Calculations on Na2CdF4 [Pbam] with r2SCAN yield an effective mass of electrons of 0.57 m_e.

Calculations on CsLaCoO4 [P21/m] with r²SCAN+U yield an effective mass of electrons of 23.00 m_e.

Calculations on MgVP2O7 [P21/c] with r²SCAN+U yield an effective mass of electrons of 0.52 m_e.

Calculations on CsGdHgSe3 [Cmcm] with r²SCAN+rVV10 yield an effective mass of electrons of 0.31 m_e.

Calculations on Rb2PdH4 [P42/mnm] with r2SCAN yield an effective mass of electrons of 1.00 m_e.

With r²SCAN+rVV10, we obtain for Rb2U2SnTe6 [C2/m] an effective mass of electrons of 3.10 m_e.

Calculations on Rb2CuF6 [I4/mmm] with r2SCAN yield an effective mass of electrons of 8.30 m_e.

With r2SCAN, we obtain for Li2PmYS4 [P2/m] an effective mass of electrons of 0.52 m_e.

Calculations on Cs2CoPd2Se4 [Fmmm] with r²SCAN+rVV10 yield an effective mass of electrons of 1.20 m_e.

Calculations on ordered Rb0.8Na0.2H [R-3m] with r2SCAN yield an effective mass of electrons of 0.51 m_e.

With r2SCAN, we obtain for CsLi2Cd2F7 [Imm2] an effective mass of electrons of 0.51 m_e.

Calculations on CaZnP2O7 [P21/c] with r2SCAN yield an effective mass of electrons of 0.53 m_e.